{"formula": "In4AsP3", "sg": "P-43m", "case": "Bi_P, an ordered alloy", "xc": "r2SCAN+rVV10", "Bader charge on Bi for defect charge state q = 0 [e]": -0.53}
{"formula": "Ge4Se3S", "sg": "P-1", "case": "Bi_S, an ordered alloy", "xc": "r2SCAN+rVV10", "Bader charge on Bi for defect charge state q = +1 [e]": 0.22, "Bader charge on Bi for defect charge state q = 0 [e]": 0.01, "Bader charge on Bi for defect charge state q = -1 [e]": -0.11}